r2SCAN+rVV10 gives the reaction Y-O + H2O → Y-OH + H-O of one molecule with one Y-O bond in amorphous-phase Y2O3 (at one 2.27 Å bond picked for a low product and as typical, with the attacked Y bonded to 7 O, and the leaving O to 4 Y at angles of 93°, 123° and 133° to the bond, at the transition state) (remark: a learned potential made the glass; other bonds change too; the attacked bond doesn't fully break) a QTAIM charge of the attacked Y center of 2.24 e, a q_Bader(leaving O) of -1.43 e, a net Bader charge on the reacting molecule's O of -1.37 e and a Bader charge on the transferred H atom of 0.60 e.